First-principles data

anosovite-type tantalum(V) nitride, point defect Re_Ta (site 2 of 2), substitution level 1/18; PBEsol (remark: doubtful: the moment doesn't fit the electron count, so bands are partly filled on this k-mesh); net μ_spin per cell 1.774 μ_B; highest spin moment of any atom 0.618 μ_B
Bi2Sb2S3Se3, Si substituting for Sb (6-fold site) in a sheet, 1 in 12; PBEsol (remark: doubtful); net μ_spin per cell 0.998 μ_B